DFT results

| formula | space group | theory | Hill shear modulus [GPa] | E_VRH [GPa] | Voigt-Reuss-Hill Poisson ratio ν_VRH | longitudinal sound speed in the polycrystalline material [km/s] | shear sound speed (polycrystalline) [km/s] | elastic Debye temperature θD [K] |
|---|---|---|---|---|---|---|---|---|
| ordered MoAs0.5P0.5 | #31 | PET-MAD-S 1.6 (machine-learned potential) | 101.8 | 255.1 | 0.253 | 6.197 | 3.565 | 473.4 |